DFT results

Crystal	System	Method	Remark	Adsorption energy (negative if bound) [eV]
GaEt3 adsorbed on amorphous SiO2 with 4.1 OH per nm²	intact molecule, surface coverage 0.69 nm^-2	r2SCAN+rVV10	this method missed its lab check; one small patch, and a learned potential made the glass; the surface is metastable, as it has a lower form	-0.94
B(OEt)3 adsorbed on bare Cu(111)	intact molecule, surface coverage 0.67 nm^-2	r2SCAN+rVV10	this method missed its lab check	-1.11